DFT results

| formula | space group | theory | transverse acoustic velocity v_T in polycrystalline form [km/s] | θ_D from the mean sound velocity [K] |
|---|---|---|---|---|
| Sc2Ni3SnGe | Pm | MACE-MPA-0 (machine-learned potential) | 2.789 | 368.1 |